{"compound": "hydroxylated α-cristobalite SiO2(101) (4.9 OH/nm², single silanols)", "system": "etch step (*NH)2(*O)SiF + HF(g) + H2O(g) → (*NH)2SiF2 + *OH + H2O(g) (HF breaking the Si-O back bond, with H2O as the proton's relay; NH in place of two of the site's O neighbours), 1.63 nm² cell", "method": "HSE06-D3(BJ)//r²SCAN+rVV10 with a ωB97M-V cluster correction", "remark": "r2SCAN+rVV10 missed its lab check on barriers; a lower path may exist", "barrier height ΔE‡ above the adsorbed pre-reaction complex [eV]": 1.94, "ΔE‡ measured from the separated reactants [eV]": 0.76, "reverse barrier from the adsorbed products [eV]": 1.47}